DFT results

- Si–N bond cleavage in Si(CH3)(NH2)2-NHSiH3 (a cluster model of SiCN) by H3PO4 together with H3O⁺ in aqueous solution, 3 extra explicit H2O, [preassociated etchant] = 1 M, associative mechanism: ωB97M-V/SMD//B3LYP-D4 (remark: this method missed its lab check) electronic energy change on forming the reactant complex from the isolated reactants -124.0 kJ/mol, ΔE‡_el (separated reactants → TS1, Si-O bond formation) -117.8 kJ/mol, relative electronic energy of the first intermediate (adduct, separated reactants = 0) -183.4 kJ/mol, electronic energy of TS2 (H transfer) relative to the separated reactants -136.0 kJ/mol, INT2 (adduct) electronic energy relative to infinitely separated reactants -166.0 kJ/mol, relative electronic energy of TS3 (Si-N scission, separated reactants set to zero) -132.4 kJ/mol
- water-induced Ta–O bond scission in aqueous TaO(OH)2-OTaO(OH)2 (a molecular model of Ta2O5), hydrolysis in pure water, 3 additional explicit water molecules: ωB97M-V/SMD//B3LYP-D4 (remark: this method missed its lab check; includes the metal's uptake of water; the metal may hold too few waters; forms with a further bridge, which can be much lower, were left out) electronic energy change on forming the reactant complex from the isolated reactants -155.8 kJ/mol, electronic energy of the transition state relative to the separated reactants (Ta-O breaks and H transfer) -98.4 kJ/mol
- Si–Ge bond cleavage in Si(GeH3)(OH)2-GeH3 (a cluster model of SiGe) by F⁻ in aqueous solution, 6 extra explicit H2O, [etchant] = 1 M, associative pathway: ωB97M-V/SMD//B3LYP-D4 (remark: this method missed its lab check) electronic energy change on forming the reactant complex from the isolated reactants -63.3 kJ/mol, ΔE‡_el (separated reactants → TS1, Si-F bond formation) -40.9 kJ/mol, relative electronic energy of the first intermediate (adduct, separated reactants = 0) -56.4 kJ/mol, electronic energy of TS2 (Si-Ge bond cleavage) relative to the separated reactants -40.1 kJ/mol, electronic energy change from the isolated reactants to the second intermediate (bond cleaved, center bearing a new group) -59.2 kJ/mol, ΔE(TS3, H transfer) relative to isolated reactants -40.6 kJ/mol
- the aqueous cleavage of the Hf-N bond of HfF3-NH2 (a cluster model of the oxidised surface of a nitride of Hf) by HF with H3O⁺, 3 further explicit waters, etchant at 1 mol/L, its parts already together, a path on which the metal first binds the new group: ωB97M-V/SMD//B3LYP-D4 (remark: this method missed its lab check; includes the metal's uptake of water; the metal may hold too few waters) electronic energy change on forming the reactant complex from the isolated reactants -261.1 kJ/mol, electronic energy change from the isolated reactants to the first TS (hafnium–fluorine bond formation and hydrogen transfer) -239.8 kJ/mol, ΔE_el of the intermediate vs. separated reactants (scissile bond intact, new non-aqua ligand on the metal) -272.4 kJ/mol, ΔE_el(TS2, Hf–N cleavage + 2 H transfers) vs. separated reactants -220.9 kJ/mol, ΔE_elec of the product complex vs. separated reactants -320.3 kJ/mol
- Si-Si bond cleavage in Si(SiH3)F2-SiH3 (a cluster model of silicon) by OH⁻ in aqueous solution, 6 extra explicit H2O, [etchant] = 1 M, associative pathway: ωB97M-V/SMD//B3LYP-D4 (remark: this method missed its lab check) electronic energy change on forming the reactant complex from the isolated reactants -35.7 kJ/mol, electronic energy change from the isolated reactants to the first TS (silicon–oxygen bond formation and hydrogen transfer) -34.2 kJ/mol, relative electronic energy of the first intermediate (adduct, separated reactants = 0) -124.5 kJ/mol, electronic energy change from the isolated reactants to the second intermediate (bond cleaved, center bearing a new group) -81.9 kJ/mol, relative electronic energy of TS3 (transfer of 2 H, separated reactants = 0) -68.1 kJ/mol, ΔE_elec of the product complex vs. separated reactants -236.2 kJ/mol
- the aqueous oxidation of the Si-Si bond of Si(OH)3-Si(SiH3)(GeH3)2 (a cluster model of SiGe) by peracetic acid, 3 further explicit waters, etchant at 1 mol/L, multistep oxidation: ωB97M-V/SMD//B3LYP-D4 (remark: this method missed its lab check) electronic energy change on forming the reactant complex from the isolated reactants -55.8 kJ/mol, electronic energy change from the isolated reactants to the first TS (silicon–oxygen bond formation and hydrogen transfer) 5.2 kJ/mol, relative electronic energy of the first intermediate (adduct, separated reactants = 0) -12.2 kJ/mol, electronic energy of TS2 (H transfer) relative to the separated reactants -11.6 kJ/mol, INT2 (adduct) electronic energy relative to infinitely separated reactants -31.3 kJ/mol, electronic energy of the third transition state relative to the separated reactants (Si-O forms, Si-Si breaks, O-O breaks and H transfer) -4.4 kJ/mol
- Ge(OH)2F-GeH3 + HF reaction in water (Ge-Ge cleavage, Ge cluster model), 3 extra explicit H2O, [etchant] = 1 M, associative pathway: ωB97M-V/SMD//B3LYP-D4 (remark: this method missed its lab check) electronic energy change on forming the reactant complex from the isolated reactants -29.6 kJ/mol, electronic energy of the first transition structure (Ge–F formation accompanied by 2 H transfers) measured from the reactants at infinite separation -5.2 kJ/mol, relative electronic energy of the first intermediate (adduct, separated reactants = 0) -47.3 kJ/mol, second-TS electronic energy referenced to the separated reactants, Ge-Ge breaks and H transfer 121.4 kJ/mol, electronic energy change from the isolated reactants to the second intermediate (bond cleaved, center bearing a new group) 118.5 kJ/mol, relative electronic energy of TS3 (transfer of 2 H, separated reactants = 0) 125.2 kJ/mol
- the aqueous cleavage of the Si-Si bond of Si(SiH3)(OH)2-SiH3 (a cluster model of silicon) by water, no further explicit waters, etchant at 1 mol/L, direct path with no adduct: ωB97M-V/SMD//B3LYP-D4 (remark: this method missed its lab check) electronic energy change on forming the reactant complex from the isolated reactants -19.7 kJ/mol, electronic energy of the transition state relative to the separated reactants (Si-O forms, Si-Si breaks and H transfer) 102.9 kJ/mol, ΔE_elec of the product complex vs. separated reactants -123.6 kJ/mol